First-principles data

compound, system, method, remark, number of surviving Sb vacancies, number of surviving Te vacancies
antimony(III) telluride, "Sb primary knock-on atom (PKA), tetradymite structure, bonded to 6 Te, 140-atom cell at 0 K, at r2SCAN+rVV10's lattice, kicked about 3° off [10-10], 42° from pointing at a bonded neighbour, on a line that passes 2.1 Å from the Te atom 2.4 Å ahead, one trajectory after a recoil of 9.95 eV", r2SCAN molecular dynamics, an atom ends near the limit at which its site counts as vacant, 1, 0.00